compound  system  method  remark  atomic moment of hafnium by Hirshfeld analysis [μB]  total magnetic moment [μB]
lone Hf atom on a substrate-free pristine 1T-SnS<sub>2</sub> single layer  at its landing site  r2SCAN+rVV10  the spin state depends on the k-mesh  0.09  2
single Hf atom on free-standing graphene with a six-atom vacancy (one ring removed) whose 6 edge atoms are substituted by N  at its landing site  r2SCAN+rVV10  the spin state depends on the k-mesh  1.18  1.96
lone Hf atom on a substrate-free pristine 1T-TiS<sub>2</sub> single layer  at its landing site  r2SCAN+rVV10  the spin state depends on the k-mesh  0.48  2.62
one Hf atom on free-standing monolayer 1T-PtSe2 with two Se vacancies, one in each face and as close as they can be  where it lands  r2SCAN+rVV10  the spin state depends on the k-mesh  0.08  2